monoclinic InGaO₃, under uniaxial strain of -1% in the [010] direction
functional: PET-OMAD-S (machine-learned potential)
E_strain: 0.833 meV per atom
uniaxial stress (tension positive): -2.166 GPa

Pr₂Pt₃Ni₆ (R-3c, rhombohedral)
functional: GGA-PBE
cell parameter a: 7.844 Å
lattice constant c: 20.37 Å